Computed values

## Al2AuPd4Y (I4/mmm)
r²SCAN results
heat of formation: -0.92 eV/atom

## CaSc2S4 (Pnma), (001) surface
r²SCAN+rVV10 results
E_surf: 0.88 J/m^2

## nitrosyl chloride (P21/c)
optB86b-vdW results
magnetization M: 0.00 μ_B/atom

## YVO4 (I41/amd)
Boltzmann equation in r²SCAN results
Wigner coherence term as a fraction of the total lattice thermal conductivity at 300 K (r2SCAN, Boltzmann transport): 4.99 %
lattice thermal conductivity anisotropy ratio κ_max/κ_min at 300 K (BTE, r2SCAN): 1.43
smallest eigenvalue of the κL tensor at 300 K (r2SCAN-BTE): 8.05 W/mK
mean phonon Γ/ω at 300 K (r2SCAN BTE): 1.93 %
average lattice thermal conductivity at 300 K from the Boltzmann transport equation with r2SCAN: 9.20 W/mK
isotropically averaged lattice contribution to the thermal conductivity for a crystallite size of 20 nm at 300 K (DFT, r2SCAN): 4.42 W/mK
measured: thermal conductivity 7 W/(m K) (single crystal, along a, undoped, approximate literature average)

## DyNiAl (P-62m)
r²SCAN results
intermediate-to-maximum principal plasma frequency ratio: 0.57
solar absorptance αs (flat surface): 41 %
visible light transmittance of a film 10 nm thick: 21 %
plasmonic quality factor −ε1/ε2 at 633 nm: 0.00
power reflection coefficient at 633 nm: 52 %
polarization contrast in reflectance at 633 nm: 5 points

## ordered HgSn0.5Si0.5P2 (I-4)
r²SCAN results
incompressibility: 74 GPa

## B3Ru7 (P63mc)
r²SCAN results
300 K resistivity of 8-nm-wide square nanowires from r2SCAN, corrected for spin-orbit interaction where applicable: 119.4 uOhm cm
τ_Drude (300 K, r2SCAN, SOC-corrected where applicable): 4.9 fs
ρph(77 K) from Ziman's formula (r2SCAN, with any SOC correction): 19.06 uOhm cm
r2SCAN plasma energy including any spin-orbit correction: 2.72 eV
phonon-limited TCR at 300 K: 0.376 % per K
maximum-to-minimum directional resistivity ratio from r2SCAN with any spin-orbit coupling correction: 1.45

## ordered GaAs0.875P0.125 (F-43m)
perturbation theory (r²SCAN) results
optical dielectric constant (AMSET input): 11.3